Compound  Space group  System  Method  Remark  Result  measured
Mn$_2$CoNi  No. 225  -  r²SCAN  -  average volume per atom 12.0 Å³/atom  -
CeNF  No. 129  -  r²SCAN  -  formation energy from the elements -2.84 eV atom⁻¹  -
UAsP  P4/nmm  -  r2SCAN+rVV10  -  average volume per atom 20.3 Å³/atom  -
TlYO2Br2  P21/m  -  vdW-DF3-opt2  -  magnetic moment per atom 0.00 μB per atom  -
TbB$_3$O$_6$  No. 173  -  GGA-PBE  4f levels left out  calculated E$_g$^dir 5.75 eV  -
LuAuSn  F-43m  -  r²SCAN  -  B$_0$ 96 GPa  -
NaH$_2$F$_3$  No. 11  -  GGA-PBE  -  formation energy from the elements -2.05 eV atom⁻¹  NaH2F3 (phase not stated): formation enthalpy -295.2 kcal/mol (single crystal, 298 K)
SrCuSi$_2$O$_6$  No. 83  -  r²SCAN  -  average volume per atom 13.8 Å³/atom  -
NaMnF$_4$  No. 14  -  r2SCAN+rVV10  the magnetic order is undecided  magnetic moment per atom 0.67 μB per atom  -
NiSnF$_6$  No. 148  -  r²SCAN  -  formation energy from the elements -2.55 eV atom⁻¹  -
K$_2$PtS  No. 164  -  r²SCAN  -  formation energy from the elements -0.76 eV atom⁻¹  -
Ra2ZrTiO6  R3m  -  r2SCANh  -  calculated band gap 3.72 eV  -
MgFeO$_2$  No. 12  -  r2SCAN+U  -  formation energy from the elements -2.23 eV atom⁻¹  -
KPtBe2  R-3m  -  r2SCAN+rVV10  -  magnetic moment per atom 0.00 μB per atom  -
orthorhombic MgSiN2  Pna21  -  r²SCAN  -  calculated band gap 4.76 eV  band gap 5.6 eV (X-ray emission and absorption)
Mn2NiBi2  P63mc  -  r²SCAN  -  average volume per atom 21.1 Å³/atom  -
V6BeAl  Pm-3  -  GGA-PBE  -  magnetic moment per atom 0.00 μB per atom  -
NaB$_2$AsO$_6$  No. 96  -  r²SCAN  -  density ρ 3.61 g/cm³; energy above the convex hull of competing phases 86 meV atom⁻¹; cohesive energy E$_c$ 5.36 eV atom⁻¹  -
La$_4$O$_4$(SO$_4$)S  No. 5  -  r²SCAN  -  density ρ 5.19 g/cm³; cohesive energy E$_c$ 6.25 eV atom⁻¹  -
Ba$_2$FeTaO$_6$  No. 65  double counting: following, kelvin: 600  PBEsol+DMFT at 600 K, paramagnetic  -  calculated paramagnetic-phase band gap from dynamical mean-field theory 1.3 eV; largest dynamically screened local magnetic moment along a single axis in the paramagnetic phase (DMFT) 4.7 μ_B; highest DMFT-calculated instantaneous local moment along the quantization axis 4.72 μ_B  -
GaCrSe3  P-3m1  -  r2SCAN+rVV10  the magnetic order is undecided  magnetic moment per atom 0.60 μB per atom  -
Ni$_4$O$_5$  No. 63  -  r²SCAN  -  density ρ 6.55 g/cm³; energy above the convex hull of competing phases 94 meV atom⁻¹; cohesive energy E$_c$ 4.69 eV atom⁻¹; D(E$_F$) 0.16 per eV per atom  -
La2NiScO6  P21/c  -  r²SCAN  the crystal is unstable  energy cost of O$_2$ loss 1.64 eV per molecule  -
MnFeSn$_4$  No. 83  -  r²SCAN  -  average volume per atom 20.3 Å³/atom  -
NaNi$_3$B$_2$  No. 180  -  r²SCAN  -  density ρ 6.08 g/cm³; cohesive energy E$_c$ 4.77 eV atom⁻¹; D(E$_F$) 0.20 per eV per atom  -
half-Heusler MnPdTe  -  -  GGA-PBE  -  formation energy from the elements -0.19 eV atom⁻¹  -
rhombohedral Bi$_2$Te$_3$  -  -  r2SCAN+rVV10  -  formation energy from the elements -0.27 eV atom⁻¹  formation enthalpy -79 kJ/mol, or -0.164 eV/atom (trigonal)
RbBiMgPdO$_6$  No. 149  -  r2SCAN+rVV10  -  formation energy from the elements -1.43 eV atom⁻¹  -
NaAuCO$_3$  No. 62  -  r²SCAN  -  magnetic moment per atom 0.00 μB per atom  -
Cs3Hf2F11  I4/mmm  -  r²SCAN  -  ε$_p$ of occupied Cs states -3.88 eV  -
TlUOBr4  C2/m  -  r2SCAN+rVV10  -  density ρ 6.20 g/cm³; energy above the convex hull of competing phases -42 meV atom⁻¹; cohesive energy E$_c$ 4.22 eV atom⁻¹  -
NbIBr$_3$  No. 12  -  r²SCAN  -  density ρ 4.58 g/cm³; energy above the convex hull of competing phases 31 meV atom⁻¹; cohesive energy E$_c$ 3.27 eV atom⁻¹  -